Within HSE06 hybrid DFT, Zn₂Au₂Ba₃P₄ (space group No. 164) is found to have an electronic DOS in a window of about ±0.4 eV centered on the Fermi energy of 0.104 states/eV per atom.
Within DFT (PBEsol), Ag₂Pt₄Se₃S₃ (space group No. 156) is found to have an E_f of -0.32 eV/atom.
A Fe dopant on an Al site (Fe_Al) (site 3 of 8) in Al₈MoTaTi₂ (space group No. 25) (1 of 16 replaced) was studied in r2SCAN meta-GGA, where its electronic DOS in a window of about ±0.4 eV centered on the Fermi energy equals 0.468 states/eV per atom, its near-EF spin polarization equals -6.43 %, its total spin magnetic moment of the cell equals 1.485 Bohr magnetons and its maximum local spin moment equals 2.324 Bohr magnetons.
Within MGGAC, Ag2Ga2SSe3 (space group P1) is found to have a computed bandgap of 0.00 eV.
Within HSE06 hybrid DFT, a Ba dopant on a Rb site (Ba_Rb) (site 3 of 3) in Zn₂KRb₃Ge₂ (space group No. 6) (1 of 12 replaced) (remark: doubtful) is found to have a total spin magnetic moment of the cell of 0.250 Bohr magnetons and a maximum local spin moment of 0.020 Bohr magnetons.
Within HSE06 hybrid DFT, a neutral vacancy on the Al sublattice (V_Al) (site 1 of 2) in Al₄ZnGeN₆ (space group No. 8) (cell size N_atoms = 36) is found to have a computed widest band gap in the vicinity of the Fermi level of 1.959 eV, a computed energy of the lowest unoccupied state relative to the highest occupied state of 0.332 eV, a total spin magnetic moment of the cell of 3 Bohr magnetons and a maximum local spin moment of 0.626 Bohr magnetons.
Within TM, InAlPAs (space group Cm) is found to have a computed bandgap of 1.33 eV.
Within DFT-LDA, a P dopant on a Se site (P_Se) (site 1 of 4) in 4Ha-niobium diselenide (1 of 24 replaced) is found to have an electronic DOS in a window of about ±0.4 eV centered on the Fermi energy of 0.742 states/eV per atom.
BiSO(100) (space group No. 139) (film thickness 5.9 Å) was studied in MACE-MPA-0 (machine-learned potential), where its surface energy γ equals 0.55 J/m².
As substituting for Cu in Cu2ZnSnS4 (space group I-42m) (1 in 10) was studied in r2SCAN meta-GGA, where its a equals 5.419 Å, its c-axis length equals 11.06 Å, its avg. dopant–NN distance (4 neighbors) equals 2.487 Å and its relative change in mean atomic volume equals 2.387 %.
Within MACE-MPA-0 (machine-learned potential), Pb2SBr2 (space group Cmcm) (remark: doubtful: it includes the strain energy of another functional's geometry) is found to have an E_f of -0.86 eV/atom.
Within SevenNet-l3i5 (machine-learned potential), Ga₄Zn₂Ag₅(110) (space group No. 12) (film thickness 9.0 Å) is found to have a surface energy γ of 0.50 J/m².
Within DFT (PBEsol), Ca₄Se₃(101̄1) (space group No. 166) (film thickness 7.1 Å) (remark: doubtful) is found to have an electronic DOS in a window of about ±0.2 eV centered on the Fermi energy of 0.504 states/eV per atom.
Sn₂Mn₃(101̄1) (space group No. 166) (film thickness 8.9 Å) was studied in DFT (PBEsol) (remark: not the ground state; doubtful), where its E_vac − EF equals 4.62 eV.
Ta₄Li₃CsS₁₂ (space group No. 204) was studied in HSE06 hybrid DFT, where its a equals 9.235 Å, its density equals 5.322 g/cm³, its mean nearest-neighbour (NN) spacing equals 2.489 Å and its mean Ta–neighbor distance (6 nearest neighbors) equals 2.435 Å.
A neutral B interstitial in LaRhNiSnAs (space group P4/nmm) (30-atom cell) was studied in HSE06 hybrid DFT, where its electronic DOS in a window of about ±0.4 eV centered on the Fermi energy equals 0.406 states/eV per atom.
Within HSE06 hybrid DFT, Ga₂Pd₈Ge(010) (space group No. 71) (film thickness 10.5 Å) is found to have a computed bandgap of 0.00 eV.
Within r2SCAN meta-GGA, Al substituting for In in Zr2InN (space group P63/mmc) (1 in 8) is found to have an a of 3.283 Å, a c-axis length of 14.87 Å, an avg. dopant–NN distance (12 neighbors) of 3.181 Å and a relative change in mean atomic volume of -0.750 %.
AlPtTh(101̄0) (space group No. 189) (film thickness 6.2 Å) was studied in r2SCAN meta-GGA, where its mean nearest-neighbour (NN) spacing equals 2.733 Å, its geometric slab thickness excluding atomic radii equals 5.055 Å and its shortest interatomic distance equals 2.589 Å.
Within TASK, a (112̄0)-cut slab of YMg₂As₂ (about 11 Å thick, orientation given in the ordered crystal's axes, with indium in place of the outermost magnesium) is found to have an electronic DOS in a window of about ±0.2 eV centered on the Fermi energy of 0.291 states/eV per atom.
Within DFT-LDA, TiZr₂N(101̄0) (space group No. 194) (film thickness 11.0 Å) is found to have a computed bandgap of 0.00 eV.
Cl substituting for Se (site 1 of 4) in TaWS2Se2 (space group Pm) (1 in 8) was studied in MS1, where its electronic DOS in a window of about ±0.4 eV centered on the Fermi energy equals 0.350 states/eV per atom.
Within DFT (PBEsol), a Hf dopant on a Ti site (Hf_Ti) in Al₁₆Rh₇Ti₆ (space group No. 225) (1 of 6 replaced) is found to have a ΔE_sub of -0.27 eV.
Sn₂Ni (space group No. 225) was studied in r2SCAN+SOC (remark: doubtful), where its electronic DOS in a window of about ±0.4 eV centered on the Fermi energy equals 0.340 states/eV per atom.